First-principles data

## trigonal Hg3SeTe2 in P3m1, neutral Hg_Te center (site 2 of 2), 24-site supercell, all Δμ = 0 relative to the elemental phases
PET-OMAD-S (machine-learned potential) results
E_f: 1.2 eV

## ScInO3 in P63/mmc, neutral Sc vacancy, 30-atom cell, from the pure elements
WC results
remark: doubtful: it includes the strain energy of another functional's geometry
E_f: 14.1 eV

## monoclinic PtNi3Si4 in Pm, neutral Pt_Ni center (site 3 of 3), 32-site supercell, all Δμ = 0 relative to the elemental phases
PBE results
remark: doubtful: it includes the strain energy of another functional's geometry
E_f: 0.1 eV

## chalcopyrite MgSiN2 in I-42d, neutral Mg-on-Si antisite, 32-atom cell, from the pure elements
PBEsol results
E_f: 6.1 eV

## triclinic InGaAs2 in P1, neutral In_Ga center (site 1 of 3), 24-site supercell, all Δμ = 0 relative to the elemental phases
PBE+D3(BJ) results
remark: doubtful: it includes the strain energy of another functional's geometry
E_f: 0.3 eV

## cubic Mg3ZnO4 in Pm-3m, neutral V_Mg center, 32-site supercell, all Δμ = 0 relative to the elemental phases
SevenNet-0+D3(BJ) (machine-learned potential) results
E_f: 7.7 eV

## Si4Ge3Sn in P3m1, neutral Ge vacancy (next to 4 Ge), 32-atom cell, from the pure elements
PBEsol results
E_f: 2.2 eV

## MgPb3Se4 in R-3m, neutral Pb vacancy (site 2 of 2), 32-atom cell, from the pure elements
PBE results
E_f: 2.1 eV